Computed values

According to hybrid DFT (HSE06), a sheet of CoTeI has an electron affinity of 3.78 eV.

At the hybrid DFT (HSE06) level, Al3GaBAs5(11-20) [R3m] (film thickness 3.9 Å) shows an electron affinity of 3.61 eV.

At the DFT (PBEsol) level, ordered PbS0.5Se0.5(100) [Pmn2_1] (film thickness 6.4 Å) shows an electron affinity of 4.00 eV.

At the hybrid DFT (HSE06) level, TbCsS2(11-20) [R-3m] (film thickness 8.1 Å) shows an electron affinity of 1.63 eV.

According to DFT (PBEsol), SnPb3S3Se(11-20) [R3m] (film thickness 4.2 Å) has an electron affinity of 3.25 eV.

At the DFT (PBEsol) level, BiSrO2Cl(010) [P2_1/m] (film thickness 6.3 Å) shows an electron affinity of 1.98 eV.

According to DFT (r2SCAN), ordered Sn0.8Ge0.2Te(100) [I4] (film thickness 9.8 Å) has an electron affinity of 3.63 eV.

At the TASK level, a sheet of FePbO3 [R-3] (2 layers) shows an electron affinity of 3.91 eV.

At the DFT (r2SCAN) level, ordered Sr0.5Ca0.5O2(010) [C2/m] (film thickness 9.5 Å) shows an electron affinity of 1.16 eV.

According to DFT (r2SCAN), Al2O3(001) [C2/c] (film thickness 11.6 Å) has an electron affinity of 2.04 eV. Measurements on Al2O3 (amorphous) find an electron affinity of 3 eV.

According to DFT (PBEsol), CdTe(001) [Pbca] (film thickness 8.0 Å) has an electron affinity of 3.79 eV. In the lab, CdTe (F-43m) shows an electron affinity of 4.28 eV (p-type).

At the r2SCAN+SOC level, the (001) surface of RbNaZnS2 [C2/c] (10.6 Å film) shows an electron affinity of 1.91 eV.

According to OFR2, HfIn2Cl2Br4(001) [C2/m] (film thickness 17.9 Å) has an electron affinity of 3.51 eV.

At the HSEsol level, AgYCaS3(001) [P2_1/m] (film thickness 8.8 Å) shows an electron affinity of 3.52 eV.

According to r2SCAN+rVV10, LuFrSe2(11-20) [R-3m] (film thickness 10.3 Å) has an electron affinity of 2.09 eV.

At the DFT-LDA level, a free-standing 2D crystal of HfIn2Se3 [P2_1/m] (2L) shows an electron affinity of 3.95 eV.

According to hybrid DFT (HSE06), GaIn2Sc2N5(110) [C2/m] (film thickness 12.1 Å) has an electron affinity of 3.12 eV.

At the MS1 level, GaCaLiN2(010) [P2_1/c] (film thickness 13.8 Å) shows an electron affinity of 1.79 eV.

At the hybrid DFT (HSE06) level, TiMn2S4(010) [C2/m] (film thickness 4.9 Å) (remark: doubtful) shows an electron affinity of 5.12 eV.

At the hybrid DFT (HSE06) level, Ga3PAs2(110) [C222_1] (film thickness 5.3 Å) (remark: doubtful: the cells may differ in a second way, such as a distortion that only some of them made, so their differences needn't come from the stated change) shows an electron affinity of 3.17 eV.

At the SCAN level, KCO2H(100) [Cmcm] (film thickness 8.8 Å) shows an electron affinity of 2.38 eV.

At the HSE06+D3(BJ) level, a free-standing 2D crystal of As [P-3m1] (4L) shows an electron affinity of 4.19 eV.

According to r2SCAN+rVV10, the (11-20) surface of InNiO3 [R3c] (7.8 Å film) has an electron affinity of 6.18 eV.

According to hybrid DFT (HSE06), the (10-10) surface of Cs3F2Cl [P-3m1] (3.8 Å film) has an electron affinity of 0.77 eV.